Simulation summary

crystal & system & theory & remark & NQCC C_Q for ¹⁷O [MHz] & asymmetry ηQ of the quadrupole coupling tensor \\
\hline
Ga2O3 (amorphous) & O atom (bonded to 3 Ga at 1.91 to 1.93 Å), quenched structure 4, no defects & r²SCAN & such values missed their lab check; a learned potential made the glass & 3.61 & 0.89 \\